Calculated properties

Task: estimate the r²SCAN result for Al2AuLa (Cmcm, No. 63).
Answer: absorption of a small sphere in water (400 to 700 nm) 12 μm²/μm³ and absorption of a small sphere in water (700 to 1350 nm) 3.7 μm²/μm³

Q: What does r²SCAN give for Au4GaZn8 (Pmm2, No. 25)?
A: The states at the Fermi level per eV per atom of its element (Au 5d) is 0.073, the states at the Fermi level per eV per atom of its element (Zn 3d) is 0.005, the states at the Fermi level per eV per atom of its element (Ga 4s) is 0.11 and the states at the Fermi level per eV per atom of its element (Ga 4p) is 0.30.

Q: What does r²SCAN give for copper(II) phosphate (P21/c, No. 14)?
A: The magnetic moment is 0.00 μB per atom.

Q: What does r²SCAN+rVV10 give for C7H5Br2O2Re (P21/m, No. 11)?
A: The electron effective mass is 1.70 electron masses.

Q: What does r²SCAN give for GdFe4B (P6/mmm)?
A: The site moments (B) is -0.19 μB.

Q: What does r²SCAN give for Ag2BaGa3 (Cmcm, No. 63)?
A: The electrons per atom (filled shells, Ba 5p) is 5.9, the band centre from the Fermi level (filled shells, Ba 5p) is -14.10 eV, the electrons per atom (filled shells, Ag 4d) is 9.7, the band centre from the Fermi level (filled shells, Ag 4d) is -5.46 eV, the electrons per atom (filled shells, Ga 4s) is 1.3 and the band centre from the Fermi level (filled shells, Ga 4s) is -6.57 eV.

Q: What does r²SCAN give for GdGe2Ru2 (I4/mmm, No. 139)?
A: The states at the Fermi level per eV per atom of its element (Gd 5d) is 0.55, the states at the Fermi level per eV per atom of its element (Gd 4f) is 0.033, the states at the Fermi level per eV per atom of its element (Ru 4d) is 0.61, the states at the Fermi level per eV per atom of its element (Ge 4s) is 0.034 and the states at the Fermi level per eV per atom of its element (Ge 4p) is 0.18.

Task: estimate the HSE06 result for uranyl tellurite (Pbcm, No. 57).
Answer: calculated least direct gap 3.99 eV, calculated band gap with spin-orbit coupling 3.64 eV and calculated least direct gap with spin-orbit coupling 3.66 eV